Simulation summary

With DFT-PBE, we obtain for Np3Os4Pt5 (R3m) a net moment of 0.8 μB/atom.